| Compound | System | Method | Remark | Segregation energy from a substitutional site in bulk Mo (negative if bound) [eV] |
|---|---|---|---|---|
| Sb at the Σ17 (530)[001] symmetrical tilt grain boundary in body-centred cubic Mo | Mo substitutional site, 2.6 Å off the boundary plane, 1 solute/0.87 nm² | DFT (r2SCAN) | this method missed its lab check | -0.16 |